formula & system & theory & remark & result \\
\hline
a-SiO$_2$ with a surface OH coverage of 4.1 per nm² & reaction [C6H4N3]* + MoO2Cl2 → Cl* + [C6H4N3]MoO2Cl at a full inhibitor layer of benzotriazole (bound by benzotriazole + OH* → C6H4N3* + H2O; 2.1 per nm²), less one molecule per cell,, 1.45 nm² cell & HSE06-D3(BJ)//r2SCAN+rVV10 & not checked against measurements; one patch of a glass that a learned potential made; the reference layer relaxed to a lower form; the slab has a lower form & reaction energy before product desorption, relative to the separated reactants -0.38 eV \\
H-transfer step from adsorbed CHC to the W(110) surface, CHC* → C2* + H* & - & rev-vdW-DF2 & not checked against measurements & reaction energy with each species adsorbed separately -0.15 eV \\
fragmentation of the Si(CH$_3$)$_2$(OC(CF$_3$)(CHC(CF$_3$)(O))) adsorbate into surface-bound Si(CH$_3$)(OC(CF$_3$)(CHC(CF$_3$)(O))) and CH$_3$ species on the iridium (111) surface & - & r2SCAN+rVV10//rev-vdW-DF2 & not checked against measurements & reaction energy with each species adsorbed separately -0.48 eV \\
reaction Si2H6* → 2 SiH3* on Si-terminated MnP-type RhSi(011) (axes b < a < c) & - & r2SCAN+rVV10//rev-vdW-DF2 & not checked against measurements & reaction energy with each species adsorbed separately -1.59 eV \\
the reaction Mo(CH2CHCH2)(Cp)* → Mo(Cp)* + CH2CHCH2* on Mo(321) & - & rev-vdW-DF2 & this method puts whole depositions too far uphill & reaction energy with each species adsorbed separately -0.09 eV \\
loss of a C atom from CCHCH(C)O* to the Ru(0001) surface, leaving CCHCHO* + C* & - & rev-vdW-DF2 & not checked against measurements & reaction energy with each species adsorbed separately -0.73 eV \\
elementary step SiHOH* + * → SiOH* + H* on Mo$_3$Si(110) with Si termination & - & r2SCAN+rVV10//rev-vdW-DF2 & not checked against measurements & reaction energy with each species adsorbed separately 0.29 eV \\
the reaction cyclo[CCCH2CHCHCCHCH]* + O* → cyclo[CCCHCHCCHCHCH]* + OH* on Rh(111) & - & optB88-vdW//rev-vdW-DF2 & not checked against measurements & reaction energy with each species adsorbed separately -0.03 eV \\
a-Ta$_2$O$_5$ with a surface OH coverage of 4.7 per nm² & reaction Ru(tmm)(CO)3 → Ru(tmm)(CO)2* + CO (Ru(tmm)(CO)3 = tricarbonyl(trimethylenemethane)ruthenium) at a full inhibitor layer of acetylacetone (enol) (bound by Hacac + OH* → C5H7O2* + H2O; 3.1 per nm²), less one molecule per cell,, 1.27 nm² cell & r2SCAN+rVV10 & not checked against measurements; one patch of a glass that a learned potential made; the slab has a lower form & reaction energy before product desorption, relative to the separated reactants 0.46 eV; reaction energy from the separated reactants to the separated products 0.62 eV \\
H-transfer step from adsorbed CH$_3$C(N)CHO to the Cu(111) surface, CH$_3$C(N)CHO* → CH$_3$C(N)CO* + H* & - & RPBE//rev-vdW-DF2 & not checked against measurements & reaction energy with each species adsorbed separately 0.71 eV \\
Si(100)-(2×1), with one H on each dimer atom & etch step H(g) → H (on the site's neighbour Si), with none of the surface's bonds parted (the first reaction of H• near the Si-Si back bond of (*O)(*Si)(*SiH)SiH; O inserted in one of its back bonds), 1.18 nm² cell & HSE06-D3(BJ)//r2SCAN+rVV10 with a ωB97M-V cluster correction & not checked against measurements & E(product) − E(separated reactants) -0.70 eV \\
decomposition of surface-bound CN to atomic C and N on the aluminum-terminated (100) facet of RuAl & - & r2SCAN+rVV10//rev-vdW-DF2 & not checked against measurements & reaction energy with each species adsorbed separately 0.89 eV \\
amorphous Si$_3$N$_4$ surface with 4.3 NH$_2$ nm⁻² and 4.3 NH nm⁻² & reaction [C2H3O2]* + Hf(MeCp)2Me(OMe) → Me* + [C2H3O2]Hf(MeCp)2(OMe) (Hf(MeCp)2Me(OMe) = methoxo(methyl)bis(methylcyclopentadienyl)hafnium) at a full inhibitor layer of acetic acid (bound by AcOH + NH2* → C2H3O2* + NH3; 4.3 per nm²), 1.16 nm² cell & ωB97M-V//r2SCAN+rVV10 & not checked against measurements; its edge-sharing tetrahedra may be unusually reactive; one patch of a glass that a learned potential made; the separated products may be too high; the slab has a lower form & reaction energy from the separated reactants to the separated products -0.42 eV \\
elementary step SiClCH3* + * → CH3* + SiCl* on tetragonal MoSi2(112) with Si termination & - & r2SCAN+rVV10//rev-vdW-DF2 & not checked against measurements; the surface itself rearranges & reaction energy with each species adsorbed separately -0.16 eV \\
fluorinated α-Al2O3(0001), with 15.3 F per nm² & ligand transfer F* + Zn(CH3)2 → CH3* + ZnF(CH3), which hands CH3 to a top Al atom (originally bonded to 3 O and 3 F), 1.37 nm² cell & r2SCAN+rVV10 & not checked against measurements; a surface atom is also pulled from its site; the product has a lower form & reaction energy from the separated reactants to the separated products 3.19 eV; desorption energy of the product molecule 2.05 eV \\
the reaction SiCH3* → CH3* + Si* on Ni-terminated δ-Ni2Si(100) (axes b < a < c) & - & optB88-vdW//rev-vdW-DF2 & not checked against measurements; the surface itself rearranges & reaction energy with each species adsorbed separately 0.40 eV \\
amorphous WO$_3$ slab with a surface OH density of 4.1 per nm², modeling the native oxide on tungsten & reaction O-H* + HfCp2Me2 → O-Hf(C5H5)Me2* + CpH (HfCp2Me2 = bis(cyclopentadienyl)dimethylhafnium), 1.46 nm² cell & rev-vdW-DF2//r2SCAN+rVV10 & not checked against measurements; one patch of a glass that a learned potential made & reaction energy from the separated reactants to the separated products -0.65 eV \\
reaction Ti(CH3CH(CH3)O)2* → Ti(CH3CH(CH3)O)* + CH3CH(CH3)O* on Si-terminated C54-TiSi2(111) & - & rev-vdW-DF2 & this method puts whole depositions too far uphill & reaction energy with each species adsorbed separately 0.04 eV \\
elementary step C$_2$H$_6$* + * → C$_2$H$_5$* + H* on tetragonal WSi$_2$(112) with Si termination & - & rev-vdW-DF2 & not checked against measurements & reaction energy with each species adsorbed separately -0.89 eV \\
elementary step Al(C$_2$H$_5$)F$_2$* → AlF$_2$* + C$_2$H$_5$* on RhAl(110) with mixed Al/Rh termination & - & rev-vdW-DF2 & this method puts whole depositions too far uphill & reaction energy with each species adsorbed separately 0.10 eV \\
clean GaAs(001)-c(4×4)β & reaction Zn(CH3)2(g) → ZnCH3* + CH3* (dissociative adsorption) at the two atoms of one dimer (bare As and bare As), the dimer is the middle one of its block, 1.28 nm² cell & RPBE//r2SCAN+rVV10 & not checked against measurements; other bonds change too & energy of the product relative to the separated reactants -0.09 eV \\
a-HfO$_2$ with a surface OH coverage of 6.7 per nm² & reaction [C4H12NSi]* + Ru(tmm)(CO)3 → [C4H12NSi]Ru(tmm)(CO)2* + CO (Ru(tmm)(CO)3 = tricarbonyl(trimethylenemethane)ruthenium) at a full inhibitor layer of bis(dimethylamino)dimethylsilane (bound by SiMe2(NMe2)2 + H* → SiC4H12N* + C2H7N; 1.7 per nm²), less one molecule per cell,, 1.19 nm² cell & r2SCAN+rVV10 & not checked against measurements; one patch of a glass that a learned potential made & reaction energy before product desorption, relative to the separated reactants 0.54 eV; reaction energy from the separated reactants to the separated products 1.05 eV \\
reaction Hf(N(CH3)2)* → Hf(CH3NCH2)* + H* on Hf/N-terminated HfN(100) & - & rev-vdW-DF2 & this method puts whole depositions too far uphill; the program warned about an electronic state & reaction energy with each species adsorbed separately -0.14 eV \\
CNH$_2$* → CNH* + H* on the Al-terminated θ-CuAl$_2$(001) surface & - & optB88-vdW//rev-vdW-DF2 & not checked against measurements & reaction energy with each species adsorbed separately 0.00 eV \\
monoclinic ZrO$_2$(001) ALD starting surface with 7.5 bridging hydroxyls (OH) per nm² & reaction O-H* + Zr(NMe2)4 → O-Zr(NMe2)3* + HNMe2 (first ligand exchange), 1.07 nm² cell & ωB97M-V//r2SCAN+rVV10 & not checked against measurements & energy change from the separated reactants to the separated products, at the energetically preferred site found -3.05 eV \\
a-TiO$_2$ with a surface OH coverage of 4.1 per nm² & reaction O-[C4H12NSi]* + Ti(NMe2)4 → O-Ti(NMe2)3* + [C4H12NSi]NMe2* (Ti(NMe2)4 = tetrakis(dimethylamido)titanium) at a full inhibitor layer of bis(dimethylamino)dimethylsilane (bound by SiMe2(NMe2)2 + H* → SiC4H12N* + C2H7N; 2.0 per nm²), 1.46 nm² cell & r2SCAN+rVV10 & not checked against measurements; one patch of a glass that a learned potential made & reaction energy before product desorption, relative to the separated reactants -0.39 eV \\
elementary step SiFI2* → SiI2* + F* on the Si-terminated (011) surface of PtSi (axes b < a < c) & - & rev-vdW-DF2 & not checked against measurements & reaction energy with each species adsorbed separately -0.44 eV \\
the reaction Co(CO)2* → Co(CO)* + CO* on Co/Si-terminated CoSi(100) precovered with 8.5 SiCl per nm² & 1.17 nm² cell & RPBE//rev-vdW-DF2 & this method puts whole depositions too far uphill; the layer rearranges into a higher form than its reference, and a lower one may exist; the search may have missed a lower arrangement of the layer & reaction energy with each species adsorbed separately -1.06 eV \\
pristine AlN(10$\bar{1}$0) surface & reaction Hf(NMe2)4 → Hf(NMe2)3* + NMe2* (dissociative adsorption), 0.93 nm² cell & HSE06-D3(BJ)//r2SCAN+rVV10 & not checked against measurements & energy of the product relative to the separated reactants -5.75 eV; product energy referenced to the separated reactants, at the energetically preferred site found -6.15 eV \\
4H-SiC(0001), with one H on each top Si atom & reaction Si-H* + MoOCl4 → Si-Cl* + MoHOCl3, 0.98 nm² cell & r2SCAN+rVV10 & not checked against measurements; on the hexagonally stacked one of this polytype's two terraces & reaction energy before product desorption, relative to the separated reactants -0.73 eV; reaction energy from the separated reactants to the separated products -0.35 eV; desorption energy E$_{des}$ of the gas-phase product 0.37 eV \\
the reaction NHN* → N2* + H* on Mo/N-terminated β-Mo2N(001) & - & optB88-vdW//rev-vdW-DF2 & not checked against measurements & reaction energy with each species adsorbed separately -0.20 eV \\
amorphous As2Se3 & reaction As-Se + H2O → As-OH + H-Se of one molecule with one As-Se bond, mean over 3 typical bonds & r2SCAN+rVV10 & this method missed its lab check on reaction energies; a learned potential made the glass; at some sites the attacked bond doesn't fully break & reaction energy relative to the gas-phase molecule and the pristine glass (negative = exothermic) 0.71 eV \\